Computed values

Compound, Symmetry, Case, Functional, Remark, Result
alpha-quartz GeO2, P3121, "Al on Ge's site next to Hf on Ge's site, charge 0, spin 1/2, about C1 symmetry, nucleus: Al with 4 O at 1.71 to 1.81 Å, part of the defect, 1.81 Å from the atom with the most spin", DD-PBE0 on HSE06 geometries, "HSE06, which gave the structure, may spread the hole too far", ²⁷Al C_Q 14.4 MHz; Voronoi spin population of the atom -0.013 electrons
hydroxylated α-Al2O3(0001) slab carrying 15.3 bridging OH groups per square nanometer of surface, -, "O atom (bonded to W; accepting an H bond from O) of intact adsorbed WOCl4, surface concentration Γ = 0.73 nm⁻²", HSE06 ΔSCF on r2SCAN+rVV10 geometries, "not checked against measurements; a bond of the surface opens; less sure, as electrons probably drifted into a level that the hole pulls down", O 1s binding energy shift relative to O bonded to W in gas-phase WOCl4 -3.15 eV
aluminum-doped tetragonal Hf0.25Zr0.75O2 (space group P42/nmc) with Al on 12.5% of its cation sites and compensating vacancies on 3.12% of its O sites, -, "fully relaxed, single Zr21Hf7Al4O62 SQS", r2SCAN, "the same calculation in r2SCAN+rVV10 missed its lab check; the tetragonal cell is distorted, and is tetragonal only on average", "mean static dielectric constant at fixed strain 26.7; minimum principal static dielectric constant (clamped, constant strain) 21.7; middle principal static relative permittivity at fixed strain 27.8; largest principal static ε_r at constant strain 30.5"
reaction H2O2* → 2 OH* on Ir(111) precovered with 1.9 hfac per nm², -, "1.61 nm² cell, hfac: hexafluoroacetylacetonate", RPBE//rev-vdW-DF2, "the layer rearranges into a higher form than its reference, and a lower one may exist; the saddle has no imaginary mode on a rigid slab; the saddle is mainly another motion than the bond's breaking", "E_a of the reverse step, with the products adsorbed apart as the reference 1.98 eV"
amorphous Ga2O3, -, "Ga atom (bonded to 4 O; 2.35 Å from the defect) at interstitial H (charge +1; as a hydroxyl; nearest metals Ga at 2.3 Å, Ga at 2.3 Å, Ga at 2.5 Å, Ga at 2.5 Å and Ga at 3.1 Å)", r2SCAN, "not checked against measurements; a learned potential made the glass; without the cell's charged background, about 0.2 eV higher per unit of positive charge; with the core hole its sign may differ", "ΔE_B(Ga 1s, initial state) with respect to the pristine-film Ga average 0.02 eV; Ga 1s binding energy shift in the initial-state approximation, relative to the same atom without the defect 0.27 eV"
monoclinic HfO2, P21/c, "C on O's site next to Sn on Hf's site, charge +1, spin 1/2, on the O site with 3 Hf at a mean 2.08 Å, about C1 symmetry, nucleus: O with 1 C at 1.41 Å and 2 Hf at 2.13 to 2.22 Å, 1.41 Å from the atom with the most spin", HSE06, this charge is never the stable one, ¹⁷O principal hyperfine coupling constant (smallest in magnitude) 5.30 MHz; ¹⁷O A-tensor eigenvalue of intermediate magnitude 7.33 MHz; principal component of A(¹⁷O) with the largest absolute value -33.0 MHz; core-polarization contribution to the ¹⁷O isotropic hyperfine coupling constant 9.28 MHz
amorphous indium gallium zinc oxide with an atomic ratio of In:Ga:Zn = 2:1:2, -, "Zn atom (bonded to 4 O; 3.98 Å from the defect) at an O vacancy holding one H (charge +1; as H on metal; the missing O was bonded to 2 In and 1 Ga; nearest metals In at 2.0 Å, Ga at 2.0 Å, In at 2.1 Å, Ga at 3.2 Å and Zn at 3.6 Å)", HSE06 on r2SCAN geometries, such values missed their lab check; a learned potential made the glass; includes a lasting rearrangement of the glass, ⁶⁷Zn quadrupolar coupling constant C_Q 28.7 MHz
the reaction Al(C2H5)(dmap)* → Al(dmap)* + C2H5* on Al/Cu-terminated θ-CuAl2(101), -, dmap: 1-dimethylamino-2-propoxide, optB88-vdW//rev-vdW-DF2, this method puts whole depositions too far uphill, reaction energy at infinite separation of the adsorbed species 0.25 eV
an O dangling bond (backed by one Si) near the interface of SiO2 on Si(111), -, 4.2 Å into the amorphous SiO2 from interface 1, HSE06, one site in one model; the defect moves or rebonds away from this site; its rebonding leaves an atom further out short of a bond, "net spin magnetic moment in charge state 0 1 μ_B; d(O–Si), shortest bond of the O atom, q = 0 1.628 Å; IAO atomic charge of O for the defect in charge state 0 -0.92 e; highest Hirshfeld atomic spin density, on Si, q = 0 0.56 μ_B"
Ru2Al3, I4/mmm, "Sn migration by the vacancy mechanism, starting from Sn on Ru's site and a vacancy of Ru, whose lowest pair has Sn moved to Al's site", r2SCAN, -, net Bader charge of the Sn atom in the transition state -0.95 e; m_Sn at the TS 0 μ_B; relaxation volume at the saddle point 14.6 Å3; shortest Sn–Al separation in the transition-state geometry 2.72 Å; shortest Sn–Ru separation in the transition-state geometry 2.83 Å
amorphous In-Ga oxide (In:Ga = 1:5), -, "O atom (neighbours Ga at 1.92 Å (which has 5 O), In at 2.05 Å (6 O), In at 2.08 Å (6 O); H at 2.19 Å; 2.19 Å from the defect) at interstitial H (charge -1; as H on metal; nearest metals Ga at 1.5 Å, In at 2.3 Å, Ga at 2.3 Å, Ga at 3.5 Å and Ga at 3.5 Å)", HSE06 on r2SCAN geometries, such values missed their lab check; a learned potential made the glass; usually not the lowest form at this charge; includes a lasting rearrangement of the glass, ¹⁷O C_Q 5.28 MHz; quadrupolar asymmetry 0.40
isolated Cu_ad on Rh(111) with a 1/4 ML O adlayer, -, -, transition-state theory on PBEsol, "not checked against measurements; the search for paths was incomplete; the added element's arrangement is assumed; the prefactor is assumed, and may be tenfold off", site-to-site jump frequency per path along the easiest direction at 25 °C 26000 s⁻¹; site-to-site jump frequency per path along the easiest direction at 100 °C 1.6e+06 s⁻¹; site-to-site jump frequency per path along the easiest direction at 250 °C 1.8e+08 s⁻¹; site-to-site jump frequency per path along the easiest direction at 400 °C 2.7e+09 s⁻¹
wurtzite gallium(III) nitride, -, "pair made of S at the N position and Be at the Ga position, in the q = 0 charge state", r2SCAN, such values missed their lab check, "N 1s binding-energy shift from the defect-free crystal in the initial-state approximation (average of 3 atoms 2.2 Å from the defect center) -0.44 eV; initial-state chemical shift of the nitrogen 1s binding energy for one atom 4.3 Å from the centre of the defect, referenced to the perfect lattice 0.16 eV"
wurtzite aluminium nitride, -, "pair made of Si at the Al position and S at the N position, charge +1, spin 1/2, about Cs symmetry, nucleus: Al with 4 N at 1.88 to 1.91 Å, 3.17 Å from the atom with the most spin, mean of 2 alike", HSE06, the isotropic part lacks core polarization, ²⁷Al isotropic hyperfine coupling constant 19.0 MHz; axial part b of the aluminum-27 hyperfine interaction (A∥ = A_iso + 2b) 1.41 MHz
added helium atom in amorphous Ti35Al15N50, -, averaged over structural models, r2SCAN, not checked against measurements; leaves out a cell with no converged saddle; a learned potential made the glass, zero-point correction to the activation energy of permeation (from He gas) 0.09 eV
Si0.5Ge0.5(100) (2×1) reconstruction with one Cl on each atom of the dimers, -, "etch step (*Ge)(*Si)(*SiCl)GeCl + Cl(g) → (*Ge)(*SiCl)GeCl2 + *Si• (Cl• breaking the Ge-Si back bond, from the Ge side), at a site where one Ge atom starts bonded to Cl at 2.16, Si at 2.41, Si at 2.47, Ge at 2.44 Å, 1.22 nm² cell", RPBE//r2SCAN+rVV10, r2SCAN+rVV10 missed its lab check on barriers; its electronic state is in doubt; one random arrangement of the alloy; other bonds change too; semilocal DFT tends to lower or remove radicals' barriers; the saddle may be that of another motion, "intrinsic activation energy (relative to the adsorbed reactant) 0.31 eV; reverse reaction barrier with an intermediate as the initial state 1.03 eV; effective activation energy E_a,eff (largest uphill climb from any state to a later one) 0.31 eV"